With PET-OMat-S (machine-learned potential), we obtain for Mn2AgAl3 in P4/mmm, No. 123 a C44 of 62.55 GPa, a Poisson's ratio ν_H in the Hill approximation of 0.276, an isotropic aggregate V_P of 5.921 km s⁻¹, a speed of sound (shear waves, polycrystal) of 3.294 km s⁻¹ and an elastic-constant Debye temperature T_D of 449.9 K.
Calculations on AgSnTlS3 in Cmcm (-0.8% biaxial strain in the (001) plane) with r2SCAN meta-GGA yield a V/N of 24 Å³ per atom.